First-principles data

ωB97M-V//ωB97X-D3(BJ) run on gaseous GaH2(NCMe), name: (acetonitrile)dihydridogallium (remark: not checked against measurements) finished: first adiabatic ionization energy = 5.27 eV